Simulation summary

When ReRa$_2$AgS$_2$O$_4$ (I4/mmm) is calculated with DFT (PBEsol) (remark: doubtful: the cell and its end members may not have kept one structure), the formation energy referenced to the Fm$\bar{3}$m phases of AgRa$_2$ReO$_6$ and AgRa$_2$ReS$_6$ is 71.20 meV/atom.

When ReRa$_2$AgS$_4$O$_2$ (I4/mmm) is calculated with OFR2 (remark: doubtful: the cell and its end members may not have kept one structure), the formation energy referenced to the Fm$\bar{3}$m phases of AgRa$_2$ReO$_6$ and AgRa$_2$ReS$_6$ is -16.92 meV/atom.